compound	symmetry	system	functional	remark	result
freestanding (110)-oriented rutile SnO2 (P42/mnm) film 6 cation layers thick	-	(2×1) surface supercell, unpassivated, 1 Zn_Sn + 1 V_O per 43 Å², dopants in the top cation layer	r2SCAN+rVV10	not checked against measurements	solution energy (taking up wurtzite ZnO and giving off rutile SnO2) 0.415 eV per Zn; dopant-induced shift in the vacuum-level step ΔE_vac (dopant side minus far side) -0.69 eV
amorphous GaZnO_x (Ga/Zn = 2/1)	-	Zn atom (bonded to 4 O; 3.55 Å from the defect) at an O vacancy with one H 2.8 Å away (charge -1; as H on metal; the missing O was bonded to 2 Ga and 1 Zn; the metals nearest to the vacant site are Ga at 1.5 Å, Ga at 1.5 Å, Zn at 2.6 Å, Ga at 3.5 Å and Zn at 3.5 Å)	HSE06 on r2SCAN geometries	such values missed their lab check; a learned potential made the glass; metals trap two of the electrons	⁶⁷Zn quadrupole coupling C_Q (eQV_zz/h) 7.9 MHz
amorphous InZnO_x (In/Zn = 1/2)	-	In atom (bonded to 6 O and 1 H; to 6 O without the defect; 1.91 Å from the defect) at interstitial H (charge -1; as H on metal; nearest metals Zn at 1.6 Å, In at 1.9 Å, Zn at 2.1 Å, Zn at 2.6 Å and Zn at 3.2 Å)	HSE06 on r2SCAN geometries	such values missed their lab check, which had only other elements; a learned potential made the glass; usually not the lowest form at this charge	¹¹⁵In C_Q -181 MHz
amorphous oxide with a metal composition of In:Ga:Zn = 3:1:1	-	Ga atom (neighbours O at 1.86, 1.90, 1.93, 2.00 and 2.05 Å; nearest metal In at 3.10 Å), melt-quench model no. 5, without defects	r2SCAN ΔSCF	not checked against measurements; a learned potential made the glass	core-electron binding energy shift ΔCEBE of Ga 2p from the Ga mean in the defect-free film 0.05 eV
amorphous In-Ga-Zn oxide (In:Ga:Zn = 1:4:1)	-	O atom (bonded to 3 Ga at 1.89 to 1.90 Å), defect-free, quenched sample 5	LAK on r2SCAN geometries	such values missed their lab check; a learned potential made the glass	nuclear quadrupole coupling constant C_Q of ¹⁷O 5.66 MHz
the reaction Rh(acac)3* → Rh(acac)2* + acac* on Rh(211) precovered with 5.6 O per nm²	-	1.78 nm² cell, acac: acetylacetonate	rev-vdW-DF2	this method missed its lab check on clean surfaces' barriers; any barrier to entering the layer is left out; DFT didn't follow the whole path	transition-state energy relative to the gas-phase reactant -0.32 eV
C2* → 2 C* on the Al/Ru-terminated RuAl(110) surface	-	-	optB88-vdW//rev-vdW-DF2	the same calculation in rev-vdW-DF2 missed its lab check	E_TS − E_IS, with the adsorbed reactant as initial state 1.20 eV
wurtzite GaN with Mg on 16.7% of the cation sites and Hf on 16.7% of the cation sites	-	(0001) film at 0% biaxial strain, one quasi-random Ga32Mg8Hf8N48 cell	LDA	not checked against measurements	piezoelectric coupling coefficient k_t^2 9.5 %
an O vacancy with added H near the interface of amorphous HfO2 on amorphous SiO2 (model 2)	-	0.3 Å into the amorphous HfO2 from interface 1	r²SCAN	one site in one model; a lower structure may be missing; not checked against measurements	energy change on passivation, atoms exchanged with H2 molecules, Fermi level at midgap of amorphous HfO2 (negative if exothermic) -0.46 eV
Mo	Im-3m	interstitial I, most stable site, I next to 9 Mo, host Mo displaced off the lattice sites, I taken from HI with release of H2	r2SCAN+rVV10 on rescaled r2SCAN geometries	not checked against measurements; the small cell strains the interstitial, raising its energy	heat of solution without zero-point correction 10.99 eV; ΔE_sol (with r2SCAN ZPE correction) 11.02 eV
subsurface nitrogen occupying an interstitial position in Al-terminated NiAl(100)	-	weakest-bound N at 10.6 atoms/nm² (7/cell), most stable subsurface site at depth ≤ 2.15 Å, others still adsorbed	rev-vdW-DF2	this method missed its lab check on pure metals; metastable, as a structure with another adatom moved lies lower	E − E(N on surface) 2.27 eV
baddeleyite-type hafnium(IV) oxide	-	Ca(Hf)–S(O) center, charge +1, spin 1/2, on the O site with 3 Hf at a mean 2.08 Å, about C1 symmetry, nucleus: O with 1 S at 1.64 Å, 2 Hf at 2.19 to 2.26 Å and 1 Ca at 2.38 Å, 1.64 Å from the atom with the most spin	PBEsol on HSE06 geometries	this charge is never the stable one	¹⁷O hyperfine coupling (A_xx + A_yy + A_zz)/3 -16.2 MHz; uniaxial hyperfine constant b of the oxygen-17 nucleus (A∥ = a + 2b) -23.8 MHz; ¹⁷O nuclear quadrupole coupling e²Qq/h -7.38 MHz; site spin magnetisation (Voronoi-cell integration) 0.143 electrons